When a neutral vacancy on the zirconium sublattice (site 2 of 2) in N6NbTi3Zr2 in Pmm2 (48-atom simulation cell) is calculated with r2SCAN+D3(BJ)-ATM, the density of states within about 0.4 eV of the Fermi level is 0.386 states/eV per atom.

We ran DFT (LDA) on hafnium on the zirconium site (6-fold site) in FeSb5Zr10 in C2 (on 1 of 20 sublattice sites) and found that its density of states within about 0.4 eV of the Fermi level is 0.870 states/eV per atom, its spin polarisation near the Fermi level is -0.27 %, its net spin moment of the cell is 2.368 μB and its largest spin moment on one atom is 1.214 μB.

We ran r2SCAN+SOC on MoSn3S4Te4 in Cm and found that its density of states within about 0.4 eV of the Fermi level is 0.463 states/eV per atom.

We ran DFT (PBEsol) on a neutral vacancy on the gold sublattice in AuPtTi6 in Pm-3 (32-atom simulation cell) and found that its density of states within about 0.4 eV of the Fermi level is 1.229 states/eV per atom.

We ran DFT (r2SCAN) on La2Cu4As3P in Amm2 and found that its density of states within about 0.4 eV of the Fermi level is 0.356 states/eV per atom and its energy of mixing from LaCu2P2 and LaCu2As2 in the I4/mmm structure is 0.062 meV/atom.

We ran HSE12 on copper on the iridium site (site 4 of 4) in Ir8Ni2V in P-1 (on 1 of 24 sublattice sites) and found that its density of states within about 0.4 eV of the Fermi level is 0.584 states/eV per atom.

When GeMg3Rh3 in R-3m is calculated with hybrid DFT (HSE06), the density of states within about 0.4 eV of the Fermi level is 0.149 states/eV per atom.

When LiSnSr in P-6m2 is calculated with DFT (PBEsol), the density of states within about 0.4 eV of the Fermi level is 0.283 states/eV per atom.

We ran hybrid DFT (HSE06) on Cd substituting for Ca (site 3 of 3) in 5H-CaAlSi in P-6m2 (1 in 15) and found that its density of states within about 0.4 eV of the Fermi level is 0.246 states/eV per atom.

When ordered ZrPdCuGa0.5Al0.5 in P-4m2 is calculated with r2SCAN+SOC, the density of states within about 0.4 eV of the Fermi level is 0.393 states/eV per atom.

We ran BEEF-vdW on yttrium on the platinum site in In2Pt3 in P6_3/mmc (on 1 of 24 sublattice sites) and found that its density of states within about 0.4 eV of the Fermi level is 0.285 states/eV per atom.

When a neutral vacancy on the palladium sublattice (site 1 of 4) in Pd8Pt2Sn in P-1 (33-atom simulation cell) is calculated with DFT (PBEsol), the density of states within about 0.4 eV of the Fermi level is 1.126 states/eV per atom.

We ran DFT (r2SCAN) on cobalt on the iridium site in Cr4IrMo in F-43m (on 1 of 4 sublattice sites) (remark: doubtful: the cell isn't fully relaxed) and found that its density of states within about 0.4 eV of the Fermi level is 0.943 states/eV per atom, its spin polarisation near the Fermi level is -7.67 %, its net spin moment of the cell is 1.653 μB and its largest spin moment on one atom is 1.740 μB.

We ran BEEF-vdW on antimony on the arsenic site in AsLa2Se in Pmmn (on 1 of 8 sublattice sites) and found that its density of states within about 0.4 eV of the Fermi level is 0.504 states/eV per atom.

When selenium on the nitrogen site in NTiZr3 in R-3m (on 1 of 7 sublattice sites) is calculated with DFT (PBEsol), the density of states within about 0.4 eV of the Fermi level is 0.910 states/eV per atom.

We ran r2SCAN+D3(BJ)-ATM on neutral oxygen in an interstitial position in Ta2V3W in R-3m (24-atom simulation cell) (remark: doubtful: the average over energy may be far from the value at the Fermi level itself, and can even change the other way) and found that its density of states within about 0.4 eV of the Fermi level is 0.567 states/eV per atom.

We ran optB88-vdW on calcium on the strontium site in Ge3Mg4Sr in P4/mmm (on 1 of 4 sublattice sites) and found that its density of states within about 0.4 eV of the Fermi level is 0.165 states/eV per atom.

When YCo4Sn6 in I-42m is calculated with DFT (r2SCAN), the density of states within about 0.4 eV of the Fermi level is 0.543 states/eV per atom.

We ran DFT (r2SCAN) on a neutral Zn vacancy (site 2 of 4) in HfZr3Zn8 in P3m1 (36-atom cell) and found that its density of states within about 0.4 eV of the Fermi level is 0.902 states/eV per atom.

When tungsten on the molybdenum site in Mo3O8Zn2 in P6_3mc (on 1 of 6 sublattice sites) is calculated with DFT (PBEsol) (remark: doubtful: this method may have relaxed the cell to another structure than the given one), the density of states within about 0.4 eV of the Fermi level is 0.109 states/eV per atom.

When Cd substituting for Ga in Ga2Al in P4/mmm (1 in 36) is calculated with r2SCAN+rVV10, the density of states within about 0.4 eV of the Fermi level is 0.357 states/eV per atom.

We ran DFT (PBEsol) on body-centered cubic Na and found that its density of states within about 0.4 eV of the Fermi level is 0.485 states/eV per atom.

When Ni substituting for Co (next to 4 Al, 4 Co and 4 W) in TiWCo3Al3 in P-4m2 (1 in 12) is calculated with DFT (PBEsol) (remark: doubtful: the cells may be in different spin or electronic states, so their differences needn't come from the stated change), the density of states within about 0.4 eV of the Fermi level is 0.931 states/eV per atom, the spin polarisation near the Fermi level is 0.42 %, the net spin moment of the cell is 1.667 μB and the largest spin moment on one atom is 0.934 μB.

When C9LaW8 in R3m (dopants close together) is calculated with hybrid DFT (HSE06), the density of states within about 0.4 eV of the Fermi level is 0.227 states/eV per atom.